We ran r²SCAN on a neutral Al vacancy defect (Vac_Al) in AlGaSe4Zn (I-4, no. 82) and found that its net moment change per monovacancy (ΔM_vac) is 1 μ_B.
When a neutral Th vacancy defect (Vac_Th) in RhSnTh (P-62m, no. 189) is calculated with DFT-LDA, the net moment change per monovacancy (ΔM_vac) is 0.00 μ_B.
We ran r2SCAN+rVV10 on a neutral Te vacancy defect (Vac_Te) in AsBiTe3 (R3m, no. 160) and found that its net moment change per monovacancy (ΔM_vac) is 0.00 μ_B.
When a neutral O vacancy defect (Vac_O) in CaGeMgO4 (Pnma, no. 62) is calculated with r²SCAN, the net moment change per monovacancy (ΔM_vac) is 0.00 μ_B.
We ran r2SCAN+rVV10 on a neutral Te vacancy defect (Vac_Te) in Pb2Sb2Te5 (P-3m1, no. 164) and found that its net moment change per monovacancy (ΔM_vac) is 0.00 μ_B.
We ran r2SCAN+rVV10 on a neutral Zn vacancy defect (Vac_Zn) in SeTeZn2 (I-42d, no. 122) and found that its net moment change per monovacancy (ΔM_vac) is 1.02 μ_B.
When a neutral O vacancy defect (Vac_O) in orthorhombic FeLaO3 (Pnma, no. 62) is calculated with r2SCANh, the net moment change per monovacancy (ΔM_vac) is 0.00 μ_B.
When a neutral N vacancy defect (Vac_N) in 2H-AlN is calculated with r²SCAN, the net moment change per monovacancy (ΔM_vac) is 1 μ_B.
When a neutral Th vacancy defect (Vac_Th) in HgRh2Th2 (P4/mbm, no. 127) is calculated with r²SCAN, the net moment change per monovacancy (ΔM_vac) is 0.00 μ_B.
We ran r²SCAN on a neutral Nb vacancy defect (Vac_Nb) in Mn3Nb6O11 (P-3m1, no. 164) and found that its net moment change per monovacancy (ΔM_vac) is -1 μ_B.
We ran r²SCAN on a neutral Pt vacancy defect (Vac_Pt) in AcInPt2 (Pnma, no. 62) and found that its net moment change per monovacancy (ΔM_vac) is 0.00 μ_B.
We ran r²SCAN on a neutral S vacancy defect (Vac_S) in S4Y2Zn thiospinel (remark: unsure) and found that its net moment change per monovacancy (ΔM_vac) is 0.00 μ_B.
We ran r²SCAN on a neutral vanadium vacancy defect (Va_V) in BiO11Sr2V3 (P-1, no. 2) and found that its net moment change per monovacancy (ΔM_vac) is 1 μ_B.
We ran r²SCAN on a neutral Fe vacancy defect (Vac_Fe) in Er3Fe4Ge4 (Immm, no. 71) (remark: 4f moments left out) and found that its net moment change per monovacancy (ΔM_vac) is 2.75 μ_B.
When a neutral C vacancy in HfNb3C4 (Cmmm) is calculated with r²SCAN, the net moment change per monovacancy (ΔM_vac) is 0.00 μ_B.
When a neutral Cd vacancy defect (Vac_Cd) in Al3CdSb3Te (R3m, no. 160) is calculated with r2SCAN+rVV10, the net moment change per monovacancy (ΔM_vac) is 0.89 μ_B.